Simulation summary

compound, space group, system, theory, remark, result
Mg2Cd3SSe4, Cm, -, mBJ, -, median energy of the optical transitions 6.697 eV
CaRh2Ge2, P4/nmm, "(100) surface, 4.2 Å film", LDA, doubtful: it includes the strain energy of another functional's geometry, surface energy 1.4 J/m²
MgSc4Ir2Cu, R-3m, -, r2SCAN, -, density of states within about 0.4 eV of the Fermi level 0.615 states/eV per atom
Co3PdNi2, P4/mmm, "(101) surface plane, 7.3 Å film", PBEsol, -, density of states within about 0.2 eV of the Fermi level 1.357 states/eV per atom; spin polarisation near the Fermi level -76.18 %; largest spin moment on one atom 1.941 μB
NbMo5CN5, Pm, -, PET-MAD-S 1.6 (machine-learned potential), -, elastic Debye temperature 573.3 K
HfGe, -, "(001) film, about 10 Å thick, with Pb for the outermost Ge", HSE06, -, density of states within about 0.2 eV of the Fermi level 0.446 states/eV per atom
Pb4S3Se, Pmmm, "As substituting for Se, 1 in 4", rVV10, -, substitution energy 1.6 eV
BaSr2Zn, C2/m, "Cd substituting for Zn, 1 in 8", PBEsol, -, density of states within about 0.4 eV of the Fermi level 1.008 states/eV per atom